tetragonal SrTe$_{3}$O$_{8}$ [P4$_{2}$/m], conduction-band electrons by HSE06+SOC → Seebeck coefficient at 900 K (doping 1e+18 per cm³) -689 μV/K, Seebeck coefficient at 900 K (doping 1e+19 per cm³) -491 μV/K, Seebeck coefficient at 900 K (doping 1e+20 per cm³) -296 μV/K, Seebeck coefficient at 900 K (doping 1e+21 per cm³) -125 μV/K
trigonal K$_{3}$NaP$_{2}$O$_{6}$F$_{2}$ [P-3m1], p-type conduction by HSE06+SOC → Seebeck coefficient at 900 K (doping 1e+18 per cm³) 779 μV/K, Seebeck coefficient at 900 K (doping 1e+19 per cm³) 580 μV/K, Seebeck coefficient at 900 K (doping 1e+20 per cm³) 382 μV/K, Seebeck coefficient at 900 K (doping 1e+21 per cm³) 186 μV/K